DFT results

[PBE+D3(BJ)] ZrSnS3Se [P3m1], -3.6% biaxial strain in the (0001) plane: elastic strain energy = 30.17 meV atom⁻¹, avg. in-plane stress (+ = tension) = -5.832 GPa
[DFT-PBEsol] ordered Ta0.25Nb0.75N [Imm2], +1.2% equibiaxial strain in (001): lattice constant a = 2.990 Å, unit cell dimension b = 11.17 Å, cell length c = 5.081 Å, mass density = 10.09 g/cm³, avg. NN distance rNN = 2.194 Å, shortest Nb nearest-neighbour distance = 2.198 Å
[DFT-PBEsol] L12 TiPt3 [Pm-3m]: polycrystalline shear modulus in the Voigt-Reuss-Hill approximation = 125.8 GPa, Young's modulus E in the Hill approximation = 326.3 GPa, single-crystal elastic constant C11 = 388.1 GPa, single-crystal elastic constant C12 = 207.5 GPa, single-crystal elastic constant C44 = 157.1 GPa, Poisson's ratio (Hill) = 0.297
[DFT-PBE] PbRuO3Se [Amm2], in the PbRuO3S lattice: total magnetic moment per atom = 0.21 μ_B/atom